First-principles data

PBEsol run on otherwise H-terminated Si(001)-2×1, band of the Si-Ge stretch of GeH3 bonded to Si (mixed with the motion of the slab's own bonds; 2 modes per cell) at the reacting site after the step Ge2H6(g) → GeH3* + GeH3* (at the two atoms of one dimer (bare Si and bare Si)), cell covering 2.4 square nanometres (remark: the product may have lower forms) finished: d_avg of the bonds involved in the stretching mode = 2.376 angstrom